unpassivated germanium (100) in the p(2×2) tilted-dimer structure, C atom (in C2H6N; bonded to 3 H and N; one of 2 alike) of the adsorbed product of the step Ta(NMe2)5 → Ta(NMe2)4* + NMe2*, adsorbed at an areal density of 0.78/nm²
functional: PBEsol ΔSCF on r²SCAN+rVV10 geometries
remark: not checked against measurements; the product may have lower forms
C 1s BE shift, ref. C bonded to 3 H and N in gaseous Ta(NMe2)5: -0.38 eV

reaction AlH2(dmap)* → AlH(dmap)* + H* on Al-terminated NiAl(100), dmap: 1-dimethylamino-2-propoxide
functional: rev-vdW-DF2
breaking Al-H bond distance at the TS: 3.22 angstrom
imaginary frequency of the transition state (magnitude, rigid slab): 181 cm^-1
net Bader charge of the adsorbate at the transition state: -1.51 e
E_ZPE(TS) − E_ZPE(IS): -0.08 eV

amorphous In-Ga mixed oxide with a molar In-to-Ga ratio of 3:1, O atom (neighbours Ga at 1.93 Å (which has 4 O), In at 2.20 Å (5 O), In at 2.37 Å (5 O), In at 2.42 Å (6 O); 3.18 Å from the defect) at an O vacancy (charge 0; the missing O was bonded to 2 In and 2 Ga; nearest metals Ga at 1.7 Å, In at 2.3 Å, Ga at 2.4 Å, In at 2.5 Å and Ga at 3.5 Å)
functional: LAK on r²SCAN geometries
remark: such values missed their lab check; a learned potential made the glass; the structure isn't a minimum in HSE06; it may ionize in a larger cell
¹⁷O quadrupolar coupling constant C_Q: 2.70 MHz
quadrupolar asymmetry: 0.72

non-polar orthorhombic (Pbcn) HfO2 with N on 1.56% of the anion sites and F on 1.56% of the anion sites, stress-free, Hf32O62NF cell
functional: r²SCAN+rVV10
remark: not checked against measurements
calculated Eg (counting any defect levels): 4.5 eV

α-alumina, La-C pair (LaAl–CO), charge +1, spin 1/2, about C1 symmetry, nucleus: Al with 4 O at 1.75 to 2.14 Å and 1 C at 1.94 Å, 1.94 Å from the atom with the most spin
functional: hybrid DFT (HSE06)
remark: this charge is never the stable one; the isotropic part lacks core polarization
smallest-magnitude principal component of A(²⁷Al): 75.5 MHz
intermediate-magnitude principal component of A(²⁷Al): 76.1 MHz
largest-magnitude principal value of the ²⁷Al hyperfine tensor: 101 MHz

the gas-phase protolysis TaBr5 + PH3 → Ta(PH2)Br4 + HBr
functional: PW6B95-D3(BJ)//ωB97X-D3(BJ)
remark: the same calculation in ωB97M-V missed its lab check on transition metals' reaction enthalpies
heat of reaction ΔH at 298 K: 78.4 kJ mol⁻¹

otherwise clean Si(001)-2×1, with one P atom in the nearest like top site that isn't bonded to the site, reaction SiH2Cl* → SiH2* + Cl* (decomposition of an adsorbed fragment; the group's Cl moves to a surface Si atom that is three or more bonds from its site, and its Si atom bonds to a surface Si atom that is two bonds from its site) at the two atoms of one dimer (Si-SiH2Cl and Si-Cl), 2.36 nm² cell
functional: rev-vdW-DF2//r²SCAN+rVV10
remark: not checked against measurements; a state with two lone dangling bonds may have a lower, spin-polarized form; its electronic state is in doubt; the reference surface relaxed to a lower form
reaction energy (ΔE_rxn): -0.29 eV

Mo–N bond cleavage in MoO2(OH)-NHMoO2OH (a cluster model of an oxidized molybdenum nitride surface) by H3PO4 in aqueous solution, 3 addl. explicit H2O, 1 M etchant, alt. path (not lowest found), ligand association at the metal first
functional: ωB97M-V/C-PCM//B3LYP-D4
remark: this method missed its lab check; rough, as a constrained structure stands in for a saddle; the metal has fewer neighbors than in many solids, so may react far more easily than its film; the metal may hold too few waters; ωB97M-V's barriers on metals are below measured ones; forms with a further bridge, which can be much lower, were left out
Gibbs energy of activation at 25 °C taken as the largest increase from the reactants or any preceding minimum: 33.5 kJ mol⁻¹

β-Si3N4 (P63/m), B on Si's site next to Ti on Si's site, in its lowest form at each charge
functional: hybrid DFT (HSE06)
remark: not checked against measurements
E(0/−) - E_VBM: 0.78 eV
pressure dependence of the (0/-1) level above EV, d(ET − EV)/dP: -1 meV/GPa
pressure derivative of the (0/-1) level depth below the conduction-band minimum: 15 meV/GPa

2H-tungsten diselenide, P-Mo pair (PSe–MoW), 2H phase, experimental lattice parameters, 0 charge state, Cs symmetry
functional: DFT (r2SCAN)
average distance between the defect P atom and 2 neighboring W atoms: 2.397 angstrom
net spin magnetic moment: 1 μB

amorphous indium gallium zinc oxide with an atomic ratio of In:Ga:Zn = 3:1:1, Zn atom (bonded to 4 O; 2.86 Å from the defect) at interstitial H (charge -1; as H on metal; nearest metals In at 1.9 Å, In at 2.2 Å, Ga at 2.8 Å, Zn at 2.9 Å and In at 2.9 Å)
functional: DFT (r2SCAN)
remark: not checked against measurements; a learned potential made the glass; usually not the lowest form at this charge; without the cell's charged background, about 0.2 eV higher per unit of positive charge; with the core hole its sign may differ
ΔEB(Zn 1s, initial state) with respect to the pristine-film Zn average: 0.00 eV
initial-state zinc 1s core-electron binding energy minus that of the same atom without the defect: -0.16 eV

free-standing (-111) slab of monoclinic (P21/c) Hf0.5Zr0.5O2 with 6 cation layers, alternating Hf and Zr planes, 2 H2O adsorbed per 44 Å² cell on each surface
functional: r²SCAN+rVV10
remark: the same calculation in HSE06 missed its lab check; sensitive to the arrangement of H; the k-mesh can miss a band edge
E_vac − E_VBM(bulk) on the side with the higher vacuum level: 6.59 eV
ionization energy from the bulk VBM at the surface with the lower vacuum level: 6.55 eV

amorphous HfO2 with 6.7 OH per nm², then modified (added HCl: 6.7 per nm²), recoil ejection of H3O from the surface, kick along the outward normal to the group H3O as a whole, which has no covalent bonds to the surface and whose O lies 0.41 Å below the highest atom, 1.19 nm² cell at 0 K, one trajectory after a recoil of 3.361 eV, the departing fragment being the kicked atoms with any ligands that hung on them, less any that have broken away
functional: r²SCAN molecular dynamics
remark: may be off, as the trajectory didn't conserve energy well; a learned potential made the glass
local magnetic moment of the ejected fragment (atomic spheres) at 102.64 fs: 0.00 μB
local magnetic moment of the ejected fragment (atomic spheres) at 126.38 fs: 0.00 μB

amorphous Ga-Zn oxide (Ga:Zn = 2:1), O atom (bonded to 2 Ga and 1 Zn; 3.32 Å from the defect) at interstitial H (charge -1; as a hydroxyl; nearest metals Zn at 2.4 Å, Ga at 2.4 Å, Ga at 2.4 Å, Zn at 2.5 Å and Ga at 2.6 Å)
functional: DFT (r2SCAN)
remark: not checked against measurements; a learned potential made the glass; metals trap two of the electrons; includes a lasting rearrangement of the glass; without the cell's charged background, about 0.2 eV higher per unit of positive charge; with the core hole its sign may differ
ΔEB(O 1s, initial state) with respect to the pristine-film O average: 0.10 eV
initial-state oxygen 1s core-electron binding energy minus that of the same atom without the defect: 0.40 eV

amorphous Ga-Zn oxide (Ga:Zn = 1:1), O atom (bonded to 2 Ga and 1 Zn; 3.68 Å from the defect) at an O vacancy (charge 0; the missing O was bonded to 2 Ga and 1 Zn; nearest metals Ga at 1.7 Å, Zn at 1.9 Å, Ga at 2.9 Å, Ga at 3.0 Å and Ga at 3.6 Å)
functional: DFT (r2SCAN)
remark: not checked against measurements; a learned potential made the glass; includes a lasting rearrangement of the glass; with the core hole its sign may differ
ΔEB(O 1s, initial state) with respect to the pristine-film O average: 0.13 eV
initial-state oxygen 1s core-electron binding energy minus that of the same atom without the defect: -0.09 eV

reaction Ni(Me-amd)2* → Ni(Me-amd)* + Me-amd* on Ni/Si-terminated NiSi(111) precovered with 1.3 Me-amd per nm², 1.54 nm² cell, Me-amd: N,N'-dimethylacetamidinate
functional: harmonic transition-state theory on r²SCAN+rVV10//rev-vdW-DF2
remark: the same calculation in rev-vdW-DF2 missed its lab check on clean surfaces' barriers; the surface itself rearranges; may be too fast, as any rise to the separated fragments isn't counted
lg(k_fwd/s⁻¹) at 200 °C: 6.8
lg(k_fwd/s⁻¹) at 300 °C: 8.0
lg(k_fwd/s⁻¹) at 400 °C: 8.8
log10 of the reactive sticking coefficient at 300 °C, neglecting site blocking by the layer: 0.0

cubic tantalum carbide (Fm-3m), Rh atom occupying a C lattice site (RhC), element-rich limits at μi = μi(pure element) or where a vacancy formation energy reaches zero, other compounds neglected
functional: optB86b-vdW on r²SCAN geometries
remark: not checked against measurements
heat of solution of bulk rhodium at the Ta-rich limit: 3.43 eV
heat of solution of bulk rhodium at the C-rich limit: 4.03 eV

hexagonal lanthanum oxide, Zr-N pair (ZrLa–NO), charge +3, spin 1/2, on the O site with 4 La at a mean 2.39 Å, about C1 symmetry, nucleus: Zr with 5 O at 2.08 to 2.17 Å and 1 N at 2.25 Å, part of the defect, 2.25 Å from the atom with the most spin
functional: PBEsol on HSE06 geometries
CQ(⁹¹Zr): -34.6 MHz
∫(ρ↑ − ρ↓) dV over the atom's Voronoi cell: 0.001 electrons

OCHCH2CO on Ir(100)
functional: r²SCAN+rVV10//rev-vdW-DF2
remark: the same calculation in rev-vdW-DF2 missed its lab check
formation energy E_f with respect to gaseous H2O, CH4 and H2: 3.25 eV

SiCl4* → SiCl3* + Cl* on O-precovered, Si-terminated Mo3Si(110) (8.9 O/nm²), surface cell area 1.35 nm²
functional: harmonic transition-state theory on rev-vdW-DF2
remark: this method missed its lab check on clean surfaces' barriers; the layer has a lower arrangement that the search missed; the layer rearranges into a higher form than its reference, and a lower one may exist
lg(k_fwd/s⁻¹) at 200 °C: -1.1
lg(k_fwd/s⁻¹) at 300 °C: 1.2
lg(k_fwd/s⁻¹) at 400 °C: 2.9
log10 of the reactive sticking coefficient at 300 °C, neglecting site blocking by the layer: -10.8

pristine Mo(110) slab, band of the rock of CH2 bonded to C and two Mo (mixed with the twist of CH2 bonded to C and two Mo; one mode per cell) at the reacting site after the step Et* → CH2=CH2* + H* (earlier: Et is adsorbed alone), cell area 1.1 nm²
functional: DFT (PBEsol)
remark: such values missed their lab check in r2SCAN+rVV10; the product may have lower forms
ν̃_harm: 585 cm^-1

cubic titanium nitride (Fm-3m), vacancy-mediated migration of La, substitutional on the Ti site, paired with a Ti vacancy, chemical potentials limited by the elemental phases or spontaneous vacancy formation, competing compounds neglected
functional: RPBE on r²SCAN geometries
remark: the same calculation in r2SCAN missed its lab check; diffusion in real samples may be far faster
Ti-rich activation energy for diffusion via equilibrium vacancies: 4.69 eV
N-rich activation energy for diffusion via equilibrium vacancies: 2.92 eV

aqueous Si(OH)3-OSi(OH)3 + H3PO4 reaction (Si–O cleavage, SiO2 cluster model), 1 further explicit water, etchant at 1 mol/L, a second alternative to the lowest path found, associative path
functional: ωB97M-V/SMD//B3LYP-D4
remark: this method missed its lab check
Gibbs energy of activation at 25 °C taken as the largest increase from the reactants or any preceding minimum: 80.8 kJ mol⁻¹

RuCl2(CO)3 adsorbed on Ru(0001) precovered with 12.6 Si per nm², 1.59 nm² cell
functional: r²SCAN+rVV10//rev-vdW-DF2
remark: the same calculation in rev-vdW-DF2 missed its lab check on clean surfaces; the surface itself rearranges; an adsorbed state may be short-lived; it may split as it lands; the layer has a lower arrangement that the search missed; the search may have missed a lower arrangement of the layer; the clean surface's cell may differ in width
ΔΔE_ads vs. clean surface (positive = weaker binding): 1.67 eV

Mg3CdTe4 (P-43m), interstitial Li, an ordered alloy
functional: hybrid DFT (HSE06)
remark: the carriers may be the host's own; a lower state may be missing; a further charge may be stable; this method missed its lab check
stable dopant charge state q (the only one): 1 e

hexagonal hafnium diboride (P6/mmm), Be atom occupying a B lattice site (BeB), element-rich limits at μi = μi(pure element) or where a vacancy formation energy reaches zero, other compounds neglected
functional: DFT (r2SCAN)
remark: not checked against measurements; may not be converged with the cell's size
heat of solution of bulk beryllium at the Hf-rich limit: -0.89 eV
heat of solution of bulk beryllium at the B-rich limit: 0.71 eV

alpha-quartz germanium dioxide (P3121), Mg atom occupying a Ge lattice site (MgGe), total magnetization (μB): 0 for q = 0, 1 for q = -1, metastable minimum for q = -1
functional: hybrid DFT (HSE06)
remark: it has rearranged away from the named sites; such energies were too low in their lab check
vertical absorption energy for exciting an electron from the defect at charge -1 to the conduction band: 2.67 eV
vertical optical emission energy, defect to valence band, charge -1 before capture: 2.91 eV

exit-channel complex of the protolysis Nb(CH3O)5(g) + HI(g) → Nb(CH3O)4I(g) + CH3OH(g), 2S+1 = 1
functional: PW6B95-D3(BJ)//ωB97X-D3(BJ)
remark: not checked against measurements
H_rel (298 K, separated reactants as zero): -98.7 kJ mol⁻¹

InGaZnO4 in the amorphous state, Zn atom (neighbours O at 1.97, 1.97, 1.99 and 1.99 Å; nearest metal Zn at 2.84 Å; 4.66 Å from the defect) at an O vacancy holding one H (charge 0; as H on metal; the missing O was bonded to 1 In, 1 Ga and 2 Zn; nearest metals Ga at 2.0 Å, Zn at 2.2 Å, In at 2.3 Å, Zn at 2.4 Å and In at 3.5 Å)
functional: HSE06 on r²SCAN geometries
remark: not checked against measurements; a learned potential made the glass; it may ionize in a larger cell; the isotropic part lacks core polarization; this form is never the stable one in HSE06
isotropic part of the ⁶⁷Zn hyperfine interaction: 25.5 MHz
principal ⁶⁷Zn hyperfine coupling constant of smallest magnitude: 24.7 MHz
principal value of A(⁶⁷Zn) with the second-largest magnitude: 24.8 MHz
principal ⁶⁷Zn HFCC (largest in magnitude): 26.9 MHz

protolytic elimination of HF from Pt(OH)F5 + H2O to form Pt(OH)2F4 in the gas phase
functional: PBE0-D3(BJ)//ωB97X-D3(BJ)
remark: the same calculation in ωB97M-V missed its lab check on transition metals' reaction enthalpies; strong spin-orbit coupling is left out
heat of reaction ΔH at 298 K: -68.0 kJ mol⁻¹

MgZnSe2 (P-4m2), Sc on Mg's site, an ordered alloy
functional: DD-RSH-CAM
remark: a further charge may be stable; this method missed its lab check
q_max (stable charge states): 1 e
lowest stable net charge: 0.00 e

4H-silicon carbide, O-H pair (O_i–H_i), total magnetization (μB): 1 for q = 0, 0 for q = -1, metastable minimum for q = -1
functional: r²SCAN + one-dimensional multiphonon theory with HSE06 coupling
remark: one charge is never the lowest (negative U); one charge would lose its carrier to a band; such values missed their lab check badly, and real capture can be far faster
σn (direct multiphonon, 300 K, q = 0): 4.9e-18 cm²